Simulation summary

compound, space group, functional, min. optical phonon freq. at Γ (imag. as negative) [cm^-1], basal-plane resistivity due to electron-phonon scattering at room temperature [micro-ohm cm], phonon-limited resistivity along the c axis at room temperature [micro-ohm cm], electron-phonon coupling parameter, electron mean free path at room temperature [nm]
ordered TaZr0.5Ti0.5N2, "P3m1, No. 156", DFT-PBEsol, 85.99, 55.49, 34.37, 0.688, 4.043